Computed values

[PBEsol ΔSCF on r2SCAN+rVV10 geometries] fluorinated monoclinic HfO2(-111), with 18.3 F per nm², surface Hf atom (bonded to 3 O and 4 F, and to F of the adsorbate; 2.2 Å below the adsorbate-free surface's top heavy atom) beside intact adsorbed MoF6, coverage 0.76 per nm² (remark: its lab check passed, but had no case like this; the surface is metastable, as it has a lower form; its calibration, in a metal, may not carry over; a bond of the surface opens; less sure for a transition metal in a compound): Hf 4f7/2 core-level binding energy (CLBE, from the surface's pre-adsorption vacuum level, aligned to one measured peak) = 24.33 eV